crystal, case, theory, remark, result
melt-quenched amorphous InGaZnO4 (quench rate 270 K/ps), "O atom (neighbours Zn at 1.93 Å (which has 3 O), Zn at 2.02 Å (4 O), In at 2.10 Å (5 O), In at 2.25 Å (6 O); 2.25 Å from the defect) at an O vacancy (charge +2; the missing O was bonded to 1 In and 3 Zn; nearest metals Zn at 1.9 Å, Zn at 2.1 Å, In at 2.6 Å, Zn at 2.9 Å and Ga at 3.3 Å), 1 eV broadening, energy scale calibrated to ZnO's measured peak", LAK with a full core hole on r2SCAN geometries, not checked against measurements; a learned potential made the glass; includes a lasting rearrangement of the glass, peak cross-section of the O K-edge absorption (1st of 4 peaks) 1.01 Mb; peak cross-section of the O K-edge absorption (2nd of 4 peaks) 0.81 Mb; peak cross-section of the O K-edge absorption (3rd of 4 peaks) 0.79 Mb; peak cross-section of the O K-edge absorption (4th of 4 peaks) 0.43 Mb
amorphous phase of In-Ga-Zn-O with 1:1:2 cation stoichiometry, "O atom (neighbours Ga at 1.96 Å (which has 5 O), Zn at 2.08 Å (5 O), In at 2.15 Å (6 O), In at 2.18 Å (5 O)), defect-free, quenched sample 7, 1 eV broadening, energy scale calibrated to ZnO's measured peak", r2SCAN with half a core hole, not checked against measurements; a learned potential made the glass, peak cross-section of the O K-edge absorption (1st of 3 peaks) 1.06 Mb; peak cross-section of the O K-edge absorption (2nd of 3 peaks) 0.98 Mb; peak cross-section of the O K-edge absorption (3rd of 3 peaks) 0.48 Mb
amorphous phase of In-Ga-Zn-O with 2:1:3 cation stoichiometry, "O atom (neighbours Zn at 1.92 Å (which has 4 O), Ga at 2.07 Å (5 O), Zn at 2.24 Å (5 O), In at 2.30 Å (5 O), In at 2.34 Å (5 O); 2.88 Å from the defect) at an O vacancy (charge +2; the missing O was bonded to 3 In and 1 Zn; nearest metals In at 2.3 Å, In at 2.3 Å, In at 2.4 Å, Zn at 2.8 Å and Zn at 3.3 Å), 1 eV broadening, energy scale calibrated to ZnO's measured peak", LAK with a full core hole on r2SCAN geometries, not checked against measurements; a learned potential made the glass, peak cross-section of the O K-edge absorption (1st of 3 peaks) 0.96 Mb; peak cross-section of the O K-edge absorption (2nd of 3 peaks) 0.85 Mb; peak cross-section of the O K-edge absorption (3rd of 3 peaks) 0.69 Mb
amorphous In-Ga-Zn oxide (In:Ga:Zn = 1:4:1), "O atom (neighbours Ga at 1.91 Å (which has 6 O), Zn at 1.99 Å (5 O), In at 2.10 Å (6 O)), defect-free, quenched sample 4, 1 eV broadening, energy scale calibrated to ZnO's measured peak", LAK with a full core hole on r2SCAN geometries, not checked against measurements; a learned potential made the glass, peak cross-section of the O K-edge absorption (1st of 2 peaks) 0.87 Mb; peak cross-section of the O K-edge absorption (2nd of 2 peaks) 0.79 Mb
amorphous In-Ga mixed oxide with a molar In-to-Ga ratio of 2:1, "O atom (neighbours Ga at 1.95 Å (which has 5 O), In at 2.13 Å (6 O), In at 2.16 Å (6 O), In at 2.22 Å (6 O)), defect-free, quenched sample 7, 1 eV broadening, energy scale calibrated to ZnO's measured peak", r2SCAN with half a core hole, not checked against measurements; a learned potential made the glass, peak cross-section of the O K-edge absorption (1st of 3 peaks) 0.93 Mb; peak cross-section of the O K-edge absorption (2nd of 3 peaks) 0.91 Mb; peak cross-section of the O K-edge absorption (3rd of 3 peaks) 1.04 Mb
amorphous In-Zn mixed oxide with a molar In-to-Zn ratio of 1:2, "mean spectrum of 8 random O atoms, defect-free, quenched sample 2, 1 eV broadening, energy scale calibrated to ZnO's measured peak", r2SCAN with half a core hole, not checked against measurements; a learned potential made the glass, peak cross-section of the O K-edge absorption (1st of 2 peaks) 0.95 Mb; peak cross-section of the O K-edge absorption (2nd of 2 peaks) 0.94 Mb
amorphous phase of In-Ga-Zn-O with 2:1:1 cation stoichiometry, "O atom (neighbours Ga at 1.85 Å (which has 4 O), Zn at 1.99 Å (4 O), In at 2.07 Å (4 O); 2.1 Å from the defect) at an O vacancy (charge +2; the missing O was bonded to 2 In and 1 Zn; nearest metals In at 2.5 Å, In at 2.5 Å, Zn at 2.6 Å, Ga at 2.7 Å and Ga at 3.4 Å), 1 eV broadening, energy scale calibrated to ZnO's measured peak", LAK with a full core hole on r2SCAN geometries, not checked against measurements; a learned potential made the glass, peak cross-section of the O K-edge absorption (1st of 3 peaks) 1.16 Mb; peak cross-section of the O K-edge absorption (2nd of 3 peaks) 0.50 Mb; peak cross-section of the O K-edge absorption (3rd of 3 peaks) 0.51 Mb
amorphous In-Ga-Zn oxide (In:Ga:Zn = 3:1:2), "O atom (of a hydroxyl; neighbours Zn at 2.11 Å (which has 4 O), In at 2.17 Å (5 O), In at 2.34 Å (6 O); H at 0.980 Å; 0.98 Å from the defect) at interstitial H (charge +1; as a hydroxyl; nearest metals Zn at 2.4 Å, In at 2.5 Å, Zn at 2.7 Å, In at 2.8 Å and Ga at 2.8 Å), 1 eV broadening, energy scale calibrated to ZnO's measured peak", r2SCAN with a full core hole, not checked against measurements; a learned potential made the glass, peak cross-section of the O K-edge absorption (1st of 2 peaks) 1.51 Mb; peak cross-section of the O K-edge absorption (2nd of 2 peaks) 1.39 Mb
Ga2O3 (amorphous), "O atom (neighbours Ga at 1.90 Å (which has 4 O), Ga at 1.90 Å (4 O), Ga at 1.98 Å (5 O)), defect-free, quenched sample 8, 1 eV broadening, energy scale calibrated to ZnO's measured peak", r2SCAN with half a core hole, not checked against measurements; a learned potential made the glass, peak cross-section of the O K-edge absorption (1st of 3 peaks) 1.21 Mb; peak cross-section of the O K-edge absorption (2nd of 3 peaks) 1.17 Mb; peak cross-section of the O K-edge absorption (3rd of 3 peaks) 0.52 Mb
amorphous Ga-Zn mixed oxide with a molar Ga-to-Zn ratio of 2:1, "O atom (neighbours Ga at 1.84 Å (which has 4 O), Ga at 1.86 Å (4 O), Zn at 1.96 Å (4 O)), defect-free, quenched sample 5, 1 eV broadening, energy scale calibrated to ZnO's measured peak", r2SCAN with half a core hole, not checked against measurements; a learned potential made the glass, peak cross-section of the O K-edge absorption (1st of 2 peaks) 1.38 Mb; peak cross-section of the O K-edge absorption (2nd of 2 peaks) 0.43 Mb
amorphous In-Zn oxide (In:Zn = 1:5), "O atom (neighbours Zn at 1.93 Å (which has 4 O), Zn at 1.99 Å (4 O), Zn at 2.04 Å (4 O), Zn at 2.07 Å (5 O)), defect-free, quenched sample 2, 1 eV broadening, energy scale calibrated to ZnO's measured peak", r2SCAN with a full core hole, not checked against measurements; a learned potential made the glass, peak cross-section of the O K-edge absorption (1st of 4 peaks) 0.94 Mb; peak cross-section of the O K-edge absorption (2nd of 4 peaks) 0.97 Mb; peak cross-section of the O K-edge absorption (3rd of 4 peaks) 0.64 Mb; peak cross-section of the O K-edge absorption (4th of 4 peaks) 0.39 Mb
amorphous Ga-Zn mixed oxide with a molar Ga-to-Zn ratio of 1:1, "O atom (of a hydroxyl; neighbours Ga at 1.86 Å (which has 4 O), Zn at 1.95 Å (4 O); H at 0.973 Å; 0.97 Å from the defect) at interstitial H (charge +1; as a hydroxyl; nearest metals Ga at 2.4 Å, Zn at 2.6 Å, Zn at 2.9 Å, Ga at 3.2 Å and Zn at 3.2 Å), 1 eV broadening, energy scale calibrated to ZnO's measured peak", r2SCAN with half a core hole, not checked against measurements; a learned potential made the glass; includes a lasting rearrangement of the glass, peak cross-section of the O K-edge absorption (1st of 2 peaks) 1.75 Mb; peak cross-section of the O K-edge absorption (2nd of 2 peaks) 0.57 Mb
amorphous In-Ga-Zn oxide (In:Ga:Zn = 1:2:1), "O atom (neighbours Ga at 1.83 Å (which has 4 O), Ga at 1.86 Å (4 O), Zn at 2.02 Å (4 O)), defect-free, quenched sample 6, 1 eV broadening, energy scale calibrated to ZnO's measured peak", r2SCAN with a full core hole, not checked against measurements; a learned potential made the glass, peak cross-section of the O K-edge absorption (1st of 2 peaks) 1.15 Mb; peak cross-section of the O K-edge absorption (2nd of 2 peaks) 1.15 Mb
amorphous Ga-Zn mixed oxide with a molar Ga-to-Zn ratio of 1:2, "O atom (neighbours Ga at 1.84 Å (which has 4 O), Zn at 2.05 Å (4 O), Zn at 2.05 Å (4 O), Zn at 2.09 Å (4 O)), defect-free, quenched sample 5, 1 eV broadening, energy scale calibrated to ZnO's measured peak", LAK with a full core hole on r2SCAN geometries, not checked against measurements; a learned potential made the glass, peak cross-section of the O K-edge absorption (the only peak) 1.31 Mb
amorphous phase of In-Ga-Zn-O with 3:2:1 cation stoichiometry, "O atom (neighbours Ga at 1.84 Å (which has 4 O), In at 2.11 Å (6 O), In at 2.14 Å (5 O); 2.73 Å from the defect) at an O vacancy (charge 0; the missing O was bonded to 1 In and 2 Ga; nearest metals In at 1.7 Å, Ga at 1.8 Å, Ga at 2.6 Å, Ga at 3.1 Å and In at 3.8 Å), 1 eV broadening, energy scale calibrated to ZnO's measured peak", r2SCAN with a full core hole, not checked against measurements; a learned potential made the glass, peak cross-section of the O K-edge absorption (1st of 4 peaks) 1.12 Mb; peak cross-section of the O K-edge absorption (2nd of 4 peaks) 0.83 Mb; peak cross-section of the O K-edge absorption (3rd of 4 peaks) 0.53 Mb; peak cross-section of the O K-edge absorption (4th of 4 peaks) 0.50 Mb
amorphous In-Ga oxide (In:Ga = 1:2), "O atom (neighbours Ga at 1.81 Å (which has 4 O), In at 2.08 Å (5 O), In at 2.26 Å (5 O); 2.54 Å from the defect) at an O vacancy (charge 0; the missing O was bonded to 2 In and 1 Ga; nearest metals Ga at 1.5 Å, In at 1.8 Å, In at 2.3 Å, Ga at 3.4 Å and Ga at 3.4 Å), 1 eV broadening, energy scale calibrated to ZnO's measured peak", r2SCAN with half a core hole, not checked against measurements; a learned potential made the glass, peak cross-section of the O K-edge absorption (1st of 5 peaks) 0.63 Mb; peak cross-section of the O K-edge absorption (2nd of 5 peaks) 1.08 Mb; peak cross-section of the O K-edge absorption (3rd of 5 peaks) 0.89 Mb; peak cross-section of the O K-edge absorption (4th of 5 peaks) 0.66 Mb; peak cross-section of the O K-edge absorption (5th of 5 peaks) 0.63 Mb
amorphous phase of In-Ga-Zn-O with 2:3:1 cation stoichiometry, "O atom (neighbours Ga at 1.85 Å (which has 4 O), Ga at 1.86 Å (4 O), Zn at 2.01 Å (4 O)), defect-free, quenched sample 5, 1 eV broadening, energy scale calibrated to ZnO's measured peak", r2SCAN with half a core hole, not checked against measurements; a learned potential made the glass, peak cross-section of the O K-edge absorption (1st of 3 peaks) 1.03 Mb; peak cross-section of the O K-edge absorption (2nd of 3 peaks) 1.18 Mb; peak cross-section of the O K-edge absorption (3rd of 3 peaks) 0.42 Mb
amorphous Ga-Zn mixed oxide with a molar Ga-to-Zn ratio of 1:5, "O atom (neighbours Ga at 1.83 Å (which has 4 O), Zn at 1.92 Å (4 O), Zn at 2.01 Å (4 O)), defect-free, quenched sample 5, 1 eV broadening, energy scale calibrated to ZnO's measured peak", LAK with a full core hole on r2SCAN geometries, not checked against measurements; a learned potential made the glass, peak cross-section of the O K-edge absorption (1st of 2 peaks) 1.17 Mb; peak cross-section of the O K-edge absorption (2nd of 2 peaks) 0.44 Mb
amorphous In-Zn mixed oxide with a molar In-to-Zn ratio of 1:1, "O atom (neighbours Zn at 1.99 Å (which has 4 O), Zn at 1.99 Å (4 O), In at 2.16 Å (5 O), In at 2.17 Å (6 O)), defect-free, quenched sample 6, 1 eV broadening, energy scale calibrated to ZnO's measured peak", r2SCAN with half a core hole, not checked against measurements; a learned potential made the glass, peak cross-section of the O K-edge absorption (1st of 2 peaks) 0.94 Mb; peak cross-section of the O K-edge absorption (2nd of 2 peaks) 0.93 Mb
amorphous Ga-Zn oxide (Ga:Zn = 5:1), "O atom (neighbours Ga at 1.84 Å (which has 4 O), Ga at 1.88 Å (5 O), Ga at 1.94 Å (4 O)), defect-free, quenched sample 1, 1 eV broadening, energy scale calibrated to ZnO's measured peak", r2SCAN with half a core hole, not checked against measurements; a learned potential made the glass, peak cross-section of the O K-edge absorption (1st of 3 peaks) 0.99 Mb; peak cross-section of the O K-edge absorption (2nd of 3 peaks) 1.03 Mb; peak cross-section of the O K-edge absorption (3rd of 3 peaks) 1.14 Mb
amorphous phase of In-Ga-Zn-O with 5:1:3 cation stoichiometry, "O atom (neighbours Zn at 1.97 Å (which has 4 O), In at 2.18 Å (5 O), In at 2.20 Å (6 O), In at 2.25 Å (6 O)), defect-free, quenched sample 5, 1 eV broadening, energy scale calibrated to ZnO's measured peak", r2SCAN with a full core hole, not checked against measurements; a learned potential made the glass, peak cross-section of the O K-edge absorption (1st of 3 peaks) 0.89 Mb; peak cross-section of the O K-edge absorption (2nd of 3 peaks) 0.88 Mb; peak cross-section of the O K-edge absorption (3rd of 3 peaks) 0.89 Mb
amorphous phase of In-Ga-Zn-O with 4:1:1 cation stoichiometry, "O atom (neighbours In at 2.07 Å (which has 5 O), In at 2.14 Å (4 O), In at 2.20 Å (6 O); 2.36 Å from the defect) at an O vacancy (charge +2; the missing O was bonded to 4 In; nearest metals In at 2.2 Å, In at 2.5 Å, In at 2.5 Å, In at 2.6 Å and In at 3.1 Å), 1 eV broadening, energy scale calibrated to ZnO's measured peak", r2SCAN with half a core hole, not checked against measurements; a learned potential made the glass, peak cross-section of the O K-edge absorption (1st of 3 peaks) 1.23 Mb; peak cross-section of the O K-edge absorption (2nd of 3 peaks) 0.79 Mb; peak cross-section of the O K-edge absorption (3rd of 3 peaks) 0.95 Mb
amorphous In-Ga-Zn oxide (In:Ga:Zn = 4:2:3), "O atom (of a hydroxyl; neighbours Zn at 2.10 Å (which has 4 O), In at 2.16 Å (6 O), In at 2.25 Å (6 O); H at 0.989 Å; 0.99 Å from the defect) at interstitial H (charge +1; as a hydroxyl; nearest metals Zn at 2.4 Å, Zn at 2.5 Å, Ga at 2.6 Å, In at 2.7 Å and In at 2.8 Å), 1 eV broadening, energy scale calibrated to ZnO's measured peak", LAK with a full core hole on r2SCAN geometries, not checked against measurements; a learned potential made the glass, peak cross-section of the O K-edge absorption (the only peak) 1.20 Mb
amorphous In-Zn mixed oxide with a molar In-to-Zn ratio of 5:1, "O atom (neighbours In at 1.99 Å (which has 4 O), In at 2.15 Å (5 O), In at 2.21 Å (5 O); 1.94 Å from the defect) at an O vacancy (charge +2; the missing O was bonded to 3 In; nearest metals In at 1.9 Å, In at 2.0 Å, In at 2.2 Å, In at 3.7 Å and In at 3.9 Å), 1 eV broadening, energy scale calibrated to ZnO's measured peak", LAK with a full core hole on r2SCAN geometries, not checked against measurements; a learned potential made the glass, peak cross-section of the O K-edge absorption (1st of 3 peaks) 0.88 Mb; peak cross-section of the O K-edge absorption (2nd of 3 peaks) 0.66 Mb; peak cross-section of the O K-edge absorption (3rd of 3 peaks) 0.54 Mb